DFT results

Fe4Pt2Pd2Ni in C2/m, (100) surface, 16.1 Å film / DFT-PBEsol / WF: 4.60 eV
Sr2Ag5Ga3 in P-4m2, no. 115 / BEEF-vdW / N(E) within ~0.4 eV of EF: 0.347 states/eV per atom
B4CO4 in I-4, (110) surface, 16.1 Å film / r²SCAN+D4 / valence band maximum below the vacuum level: 7.22 eV
(100) BaCoTe2O8 surface in C2/m, no. 12, 8.5 Å thick film / r²SCAN+rVV10 / CBM depth below vacuum: 5.04 eV
CsCl-type PdIn, Mn-on-Pd substitution, site fraction 1/16 / r²SCAN+rVV10 (remark: doubtful) / total spin magnetic moment of the cell: 3.296 μ_B
GaAl3N3Sb in P3m1 / r²SCAN-L / N(E) within ~0.2 eV of EF: 0.134 states/eV per atom
Ti3CuZn2 in P4/mmm, no. 123 / DFT (r2SCAN) / N(E) within ~0.2 eV of EF: 1.106 states/eV per atom
VNi5P in P4/mmm, no. 123 / hybrid DFT (HSE06) / N(E) within ~0.4 eV of EF: 0.280 states/eV per atom / spin polarization around the Fermi energy: 43.24 % / maximum spin magnetic moment on a single atom: 1.634 μ_B
Na2AgCl3 in I4/mmm, (001) surface, 8.3 Å film / N12-SX (remark: doubtful: it includes the strain energy of another functional's geometry) / E_surf: 0.16 J/m2
Mo3S3Se2Te in P1, neutral O interstitial, 36-atom cell / r²SCAN+D3(BJ) / greatest distance moved by any host atom: 0.892 angstrom
LaInZnTe3 in P2_1/m, no. 11 / AM05 (remark: doubtful: it includes the strain energy of another functional's geometry) / ΔHf: -0.74 eV atom⁻¹
Ta2MoGa in P4/mmm, Sn substituting for Ga, 1 in 8 / hybrid DFT (HSE06) / substitution energy E_sub: 0.86 eV
(001) NpAs surface in Fm-3m, no. 225, 5.7 Å thick film / DFT-PBEsol / computed bandgap energy: 0.00 eV
BaPdO3 in C2/m / MACE-MPA-0+D3(BJ) (machine-learned potential) / frequency of the lowest Γ-point optical mode (negative values denote imaginary frequencies): 48.27 cm-1
PbSn2HgTe4 in Pmmm, no. 47 / SG4 / mean atomic volume: 30.2 A^3/atom
Ni2ZrGe2 in P4/nmm, no. 129 / PET-OMat-S (machine-learned potential) / compression modulus: 144 GPa
(110) MgWRh2 surface in P4/mmm, no. 123, 6.1 Å thick film / DFT (r2SCAN) / N(E) within ~0.2 eV of EF: 0.622 states/eV per atom
D019 Ti3Sn, Al-on-Sn substitution, site fraction 1/6 / r²SCAN-L (remark: doubtful: it includes the strain energy of another functional's geometry) / substitution energy E_sub: -0.05 eV
Zr2TiMo3N6 in P312, no. 149 / hybrid DFT (HSE06) / N(E) within ~0.4 eV of EF: 0.258 states/eV per atom
bcc Nb, substitutional Cr, site fraction 1/32 / DFT (r2SCAN) / N(E) within ~0.4 eV of EF: 1.345 states/eV per atom
In4N2PAs in P-42m, no. 111, neutral As vacancy, 32-atom cell, chemical potentials of the pure elements / hybrid DFT (HSE06) (remark: doubtful: it includes the strain energy of another functional's geometry) / defect formation energy: 1.21 eV
(001) Ag4Cu surface in Cmcm, no. 63, 6.0 Å thick film / hybrid DFT (HSE06) (remark: doubtful: it includes the strain energy of another functional's geometry) / E_surf: 0.90 J/m2
L12 Fe3Ga, W-on-Fe substitution, site fraction 1/24 / AM05 / N(E) within ~0.4 eV of EF: 0.743 states/eV per atom / spin polarization around the Fermi energy: -27.73 % / total spin magnetic moment of the cell: 49.91 μ_B / maximum spin magnetic moment on a single atom: 2.379 μ_B
SrCo2N2 in I4/mcm, (100) surface, 6.0 Å film / HISS / CBM depth below vacuum: 2.08 eV
Ag2CrGaO4 in C2/m, no. 12, neutral Ag vacancy, 32-atom cell, chemical potentials of the pure elements / GAM (remark: doubtful: it includes the strain energy of another functional's geometry) / defect formation energy: 0.27 eV
IrCu3Al6 in P3m1, no. 156 / DFT-PBEsol / stiffness matrix element C33: 313.2 GPa / stiffness matrix element C44: 74.32 GPa / Poisson's ratio νH in the Hill approximation: 0.238 / isotropic aggregate VP: 6.223 km/s / S-wave velocity of the polycrystalline material: 3.649 km/s / elastic Debye temperature θD: 490.0 K
LiFeHfTiO6 in R3, no. 146 / MACE-MPA-0 (machine-learned potential) / G_VRH: 55.26 GPa / Young's modulus (Voigt–Reuss–Hill average): 143.6 GPa / stiffness matrix element C11: 232.6 GPa / stiffness matrix element C12: 101.2 GPa / stiffness matrix element C13: 57.06 GPa / stiffness matrix element C33: 190.1 GPa
Ti2TeSe6 in C2/m, sheet, 1 layer / HSE06+D3(BJ) / computed smallest direct gap: 0.815 eV
Ba2NiF6, (0001) surface slab, slab thickness of about 9 Å, indexed in the ordered cell, Ba atoms nearest the surface replaced with Pb / DFT-PBEsol / nearest-neighbor distance averaged over all atoms: 2.108 angstrom / geometric thickness (center to center of the outermost atoms): 6.520 angstrom / first-neighbor distance from a substitutional site to the film's host atoms: 2.449 angstrom
Be2Ge2PAs3 in C2, no. 5 / MACE-MPA-0+D3(BJ) (machine-learned potential) / mean atomic volume: 18.9 A^3/atom
Mg2ScTi3S8 in R-3m, no. 166, Se-on-S substitution (next to 1 Mg and 3 Ti), site fraction 1/16 / r²SCAN+SOC / substitution energy E_sub: 0.47 eV
(110) half-Heusler ZrIrAs surface, 17.2 Å thick film / r²SCAN+SOC (remark: doubtful: it includes the strain energy of another functional's geometry) / E_surf: 1.82 J/m2